Calculations on a free-standing Hf0.5Zr0.5O2 slab (parent phase: monoclinic P21/c, orientation: (001), cation layers: 6) (Hf and Zr in alternate planes, 2×1 cell, bare, doped with 1 La for Hf and 1 interstitial H per 53 Å² cell, dopants in the second cation layer at the face with the lower vacuum level before doping) with LDA on r2SCAN+rVV10 geometries (remark: not checked against measurements; includes a move of the H to the surface) yield a solution energy E_sol referenced to h-La2O3, H2O and m-HfO2 of -0.180 eV per La and a doping-induced change in the vacuum-level step (face with the higher undoped vacuum level minus face with the lower) of 0.28 eV.

Calculations on a free-standing (110) film of 6 cation layers cut from rutile (P42/mnm) TiO2 (2×1 cell, bare, doped with 2 La for Ti and 1 O vacancy per 38 Å² cell, dopants in the middle layers) with r2SCAN on r2SCAN+rVV10 geometries (remark: not checked against measurements) yield a solution energy (taking up hexagonal La2O3 and giving off rutile TiO2) of 0.543 eV per La and an unsigned change in vacuum-level step relative to the undoped film of 0.53 eV.

Calculations on a free-standing (100) film of 6 cation layers cut from polar orthorhombic (Pca21) ZrO2 (polar axis c, 1×2 cell, bare, doped with 1 La for Zr and 1 F for O per 51 Å² cell, dopants in the middle layers) with one-shot HSE06 on r2SCAN+rVV10 orbitals and geometries (remark: not checked against measurements) yield a La dopant solution energy vs. hexagonal La2O3 and HF taken in and monoclinic ZrO2 and H2O expelled of -0.287 eV per La.

Calculations on a free-standing (100) film of 6 cation layers cut from polar orthorhombic (Pca21) HfO2 (polar axis c, 1×2 cell, bare, doped with 1 La for Hf and 1 F for O per 51 Å² cell, dopants in the outermost cation layer) with r2SCAN+rVV10 (remark: not checked against measurements; the doped film is only metastable) yield a La dopant solution energy vs. hexagonal La2O3 and HF taken in and monoclinic HfO2 and H2O expelled of -2.730 eV per La and a change in vacuum-level discontinuity on dopant incorporation (surface near the dopants minus remote surface) of -1.02 eV.